First-principles data

tetragonal Li$_4$IClBr$_2$ (space group I-4) | TASK | electron band mass: 0.55 m₀